| crystal | space group | method | result |
|---|---|---|---|
| AgIn3Te2Se3 | P1 | r2SCAN+rVV10 | D_calc 5.69 g cm⁻³; energy relative to competing phases 17 meV/atom; cohesion energy 3.19 eV/atom |
| Sn2GeSi | I-42d | HSE | computed smallest direct gap 0.61 eV; computed energy gap including spin-orbit interaction 0.49 eV; D_calc 5.03 g cm⁻³; energy relative to competing phases 91 meV/atom |